AgCrMnS4 (Imma) by HSE06 -> computed Eg (one spin channel) 1.74 eV
Al2HfPt4Sc (P-6m2) by r2SCAN -> 3p-projected electron count per Al site in the occupied bands 2.3, occupied Al 3p band center relative to the Fermi level -3.70 eV
C11H12N4O (C2/c) by r2SCAN+rVV10 -> first-neighbor distance r(H–N) 1.01 angstrom, first-neighbor distance r(C–H) 1.08 angstrom, first-neighbor distance r(C–O) 1.26 angstrom, first-neighbor distance r(C–N) 1.33 angstrom, shortest C–C distance 1.38 angstrom
Al2EuS4 (Cccm) by r2SCAN -> modulus of the aluminum nuclear quadrupole coupling e²Qq/h 4.63 MHz, highest zero-field quadrupole resonance frequency of the Al nuclei 1.37 MHz